Simulation summary

reconstructed clean β-Si3N4(0001) with 2 N replaced by 3 O at 4.0 sites per nm² (1.50 nm² slab cell) was studied in HSE06//r²SCAN+rVV10 (remark: a rebuilt layer, which a real surface needn't reach), where its conduction band minimum of the slab's upper half relative to vacuum equals -2.46 eV.